Simulation summary

## NiPd3 (space group I4/mmm)
r²SCAN results
density: 11.20 g/cm³
energy above competing phases: 44 meV/atom
cohesive energy: 4.22 eV/atom
states at Fermi level: 1.07 per eV per atom

## triclinic nickel molybdenum telluride NiMo6Te8 (space group #1)
r²SCAN results
density: 7.42 g/cm³
energy above competing phases: -2 meV/atom
cohesive energy: 4.06 eV/atom
states at Fermi level: 0.23 per eV per atom

## rhombohedral Mg15HgB144N16 (space group #160)
r²SCAN results
density: 2.80 g/cm³
energy above competing phases: 10 meV/atom
cohesive energy: 6.06 eV/atom

## monoclinic lead copper oxide PbCu2O2 (space group #15)
r²SCAN results
density: 8.09 g/cm³
energy above competing phases: 15 meV/atom
cohesive energy: 4.05 eV/atom